Formula & Space group & Case & Method & Result \\
\hline
Ca$_{2}$VO$_{4}$ & I4/mmm & - & PBEsol+DMFT & largest lasting moment of a d shell in the paramagnet 0.615 μB; largest instantaneous moment of a d shell 1.571 μB; mass enhancement of the quasiparticles 1.993 \\
VFeIr$_{2}$ & Pmmm & - & PBEsol+DMFT & largest lasting moment of a d shell in the paramagnet 1.960 μB; largest instantaneous moment of a d shell 2.470 μB \\
Zr$_{3}$NiO & Cmcm & +2.25% biaxial strain in the (010) plane, other dimensions held & PBEsol+DMFT & largest lasting moment of a d shell in the paramagnet 0.045 μB; largest instantaneous moment of a d shell 1.059 μB; mass enhancement of the quasiparticles 1.060 \\
Fe$_{2}$WCSn & P4/mmm & +1% biaxial strain in the (001) plane & PBEsol+DMFT & largest lasting moment of a d shell in the paramagnet 1.440 μB; largest instantaneous moment of a d shell 2.104 μB; mass enhancement of the quasiparticles 3.953 \\